* free-standing wurtzite (P6_3mc) AlN(0001) slab with 7 cation layers, 2×2 cell, with 3 × (OH⁻ added on the positive face and H⁺ added on the negative face), doped with 1 In for Al per 33 Å² cell, dopants in the middle layers: PBEsol on r2SCAN+rVV10 geometries (remark: not checked against measurements) solution energy (taking up wurtzite InN and giving off wurtzite AlN) 0.715 eV per In